formula; symmetry; case; functional; net spin magnetic moment per cell [μ_B]; largest on-site spin moment [μ_B]
InAlN2 (indium aluminum nitride); P3m1; Co_Al defect (site 1 of 3), 1/9 substitution; PBEsol; 3.938; 2.618